Compound; Symmetry; Theory; Vickers hardness HV from an empirical formula [GPa]; Polycrystalline longitudinal elastic wave velocity vl [km/s]; Speed of sound (shear waves, polycrystal) [km/s]; Elastic-constant Debye temperature TD [K]
Si2Ge3C; Imm2; GFN1-xTB (tight binding); 6.499; 6.024; 3.253; 401.9
Al6GaBN8; F-43m; PET-MAD-S 1.6 (machine-learned potential); 20.38; 10.28; 6.050; 927.2
Ge3C; P3m1; DFT-PBEsol; 7.440; 5.324; 2.959; 381.9
Ga4InAlP4Sb2; C2; DFT-PBEsol; 5.702; 5.067; 2.858; 330.0